First-principles data

At the MACE-MPA-0 (machine-learned potential) level, GaCuNiRh in F-43m shows a ΔEf of -0.33 eV per atom.
According to LDA, Sn₃Si₃N₈ in Cc has a ΔEf of -0.67 eV per atom.
According to r2SCAN, AuSbTe in C2/c has a ΔEf of -0.13 eV per atom.
According to LAK, Rh₃IrHf₄As₄ in P-43m has a ΔEf of -1.01 eV per atom.
According to HSE06, Mg3YScCo2 in C2/m has a ΔEf of 0.04 eV per atom.
At the MACE-MPA-0 (machine-learned potential) level, PdPt₅ in P4/mmm shows a ΔEf of -0.01 eV per atom.
At the PET-OMat-S (machine-learned potential) level, Sn₃In₃Au₃Pd in P3m1 shows a ΔEf of -0.27 eV per atom.
According to r2SCAN, ScInAl2N4 in C2/m has a ΔEf of -1.13 eV per atom.
According to LDA, BiAu₃Na₂RbSb in R3m has a ΔEf of -0.33 eV per atom.
According to rMS-RPBEl, AgIn5 in P4/mmm (remark: doubtful: it includes the strain energy of another functional's geometry) has a ΔEf of 0.00 eV per atom.
At the HSE06 level, a 2D slab of W₂O₃I₄ in C2/m (1 layer thick) (remark: doubtful: it includes the strain energy of another functional's geometry) shows a ΔEf of -1.07 eV per atom.
According to HSE06, Cu₂ScMg in P6₃/mmc (remark: doubtful: it includes the strain energy of another functional's geometry) has a ΔEf of -0.18 eV per atom.
According to MACE-MPA-0 (machine-learned potential), Co2Ni2IrAl5 in C2/m has a ΔEf of -0.69 eV per atom.
At the r2SCAN level, ZnNiY₂O₆ in R-3 shows a ΔEf of -2.53 eV per atom.
According to PBEsol, SnAuSb in R3 has a ΔEf of -0.07 eV per atom.
At the HSE06 level, Nb₅Ta₅C₂N₃ in P3m1 shows a ΔEf of -0.85 eV per atom.